[PBEsol ΔSCF on r²SCAN+rVV10 geometries] amorphous SiO2 surface with OH at an areal density of 4.1 nm⁻², C atom (in a molecule with no bond to the surface; bonded to 3 H and C) of intact adsorbed EtSH, coverage 0.69 × 10¹⁴ cm⁻² (remark: its lab check passed, but had no case like this; one small patch, and a learned potential made the glass; the surface is metastable, as it has a lower form): C 1s XPS binding energy referred to the vacuum level of the surface before adsorption and calibrated to a single measured peak = 290.05 eV